Computed values

Crystal & Space group & Functional & Result \\
\hline
Ba2Rh4InSn3 & No. 115 & r²SCAN & Fermi-level DOS projected onto Ba 5d orbitals (per eV per Ba atom) 0.46; Fermi-level DOS projected onto Rh 4d orbitals (per eV per Rh atom) 0.53; Fermi-level DOS projected onto In 5s orbitals (per eV per In atom) 0.078; Fermi-level DOS projected onto In 5p orbitals (per eV per In atom) 0.43; Fermi-level DOS projected onto Sn 5s orbitals (per eV per Sn atom) 0.053; Fermi-level DOS projected onto Sn 5p orbitals (per eV per Sn atom) 0.47 \\
Ta2Cr4Ge3C3 & No. 15 & r²SCAN & DOS(EF) (with SOC) 0.55 per eV per atom \\
CoNiZn2 & No. 139 & r²SCAN & volume per atom 12 Å³ per atom \\
BaSr2In4 & No. 71 & r²SCAN & stiffness matrix element C11 27.2 GPa; stiffness matrix element C12 21.2 GPa; stiffness matrix element C13 20.9 GPa; stiffness matrix element C22 74.1 GPa; stiffness matrix element C23 16.9 GPa; stiffness matrix element C33 68.1 GPa \\
V6PdGe & Pm-3 & r²SCAN & ΔEf -0.2 eV/atom \\
CaAu2GeSe4 & No. 23 & r2SCAN+rVV10 & average Bader charge of Ca 1.54 e; average Bader charge of Au -0.04 e; average Bader charge of Ge 0.97 e; average Bader charge of Se -0.61 e \\
LaYGaGe & No. 38 & r²SCAN & EFG tensor eigenvalue Vzz for La -2.74 ×10²¹ V/m²; EFG asymmetry (La) 0.76; La quadrupolar coupling constant CQ (absolute value) 13.6 MHz; highest NQR transition frequency for La 2.74 MHz; EFG tensor eigenvalue Vzz for Y 1.04 ×10²¹ V/m²; EFG asymmetry (Y) 0.17 \\
BaCuScTe2Se & Cmcm & r2SCAN+rVV10 & average Bader charge of Ba 1.40 e; average Bader charge of Cu 0.26 e; average Bader charge of Sc 1.73 e; average Bader charge of Te -1.11 e; average Bader charge of Se -1.17 e \\